amorphous In-Zn oxide (In:Zn = 1:5), O atom (neighbours Zn at 1.99 Å (which has 4 O), In at 2.05 Å (5 O), In at 2.12 Å (5 O); 3.88 Å from the defect) at an O vacancy holding two H (charge 0; as two H on metals; the missing O was bonded to 1 In and 3 Zn; nearest metals Zn at 2.0 Å, Zn at 2.1 Å, In at 2.4 Å, Zn at 2.6 Å and Zn at 2.6 Å) / r2SCAN ΔSCF (remark: not checked against measurements; a learned potential made the glass) / O 1s core-level binding energy shift relative to the O average in the defect-free film -0.28 eV
gas-phase reaction Hf(tBu)(OMe)3 → HfH(OMe)3 + Me2C=CH2 / ωB97M-V//PBE0-D3(BJ) (remark: not checked against measurements) / H_TS − H_reactants at 298 K, single step 150.6 kJ mol⁻¹ / one-step free-energy barrier, ΔG‡, at T = 298 K and p = 1 bar 151 kJ mol⁻¹ / one-step free-energy barrier, ΔG‡, at T = 500 K and p = 1 bar 151 kJ mol⁻¹ / one-step free-energy barrier, ΔG‡, at T = 700 K and p = 1 bar 151 kJ mol⁻¹
HfZrO4 (space group Pc), nearest-neighbor C_O–C_O pair, polar orthorhombic phase, alternating Hf and Zr (001) layers, charge state -2, one O site coordinated by 2 Hf (2.12–2.24 Å) and 2 Zr (2.15–2.26 Å), the other by 2 Zr (2.03–2.16 Å) and 1 Hf (2.13 Å) / r2SCAN meta-GGA (remark: such values missed their lab check) / O 1s XPS binding energy shift from the pristine host (initial-state approximation, one atom 3.5 Å away from the defect center) -0.22 eV / O 1s XPS binding energy shift from the pristine host (initial-state approximation, one atom 4.5 Å away from the defect center) -0.43 eV / O 1s XPS binding energy shift from the pristine host (initial-state approximation, one atom 4.8 Å away from the defect center) -0.60 eV
Ge–F bond rupture in [GeF4-F]⁻ on reaction with OH⁻ under aqueous conditions, extra explicit waters: 3, etchant: 1 M, mechanism: associative / LC-ωPBE-D3(BJ)/SMD//B3LYP-D4 (remark: this method missed its lab check; continuum solvation is poor at so high a charge) / ΔG‡(25 °C, largest rise from reactants or any earlier minimum) 59.4 kJ mol⁻¹ / log10 of the Eyring rate constant per bond (s⁻¹) at 25 °C and 1 M etchant 2.4